* LaMoO4 [C2/c]: r2SCAN+U mean onsite force constant of the lanthanum atoms 186 N/m, mean onsite force constant of the molybdenum atoms 536 N/m, mean onsite force constant of the oxygen atoms 192 N/m
* BaGdAgS3 [Cmcm]: r2SCAN+rVV10 mean onsite force constant of the silver atoms 77 N/m, mean onsite force constant of the barium atoms 63 N/m, mean onsite force constant of the gadolinium atoms 120 N/m, mean onsite force constant of the sulfur atoms 98 N/m
* Ag3VTe4 [P-43m]: r2SCAN+rVV10 mean onsite force constant of the silver atoms 83 N/m, mean onsite force constant of the vanadium atoms 176 N/m, mean onsite force constant of the tellurium atoms 124 N/m
* YNiSi3 [Cmmm]: DFT-r2SCAN mean onsite force constant of the yttrium atoms 147 N/m, mean onsite force constant of the nickel atoms 197 N/m, mean onsite force constant of the silicon atoms 162 N/m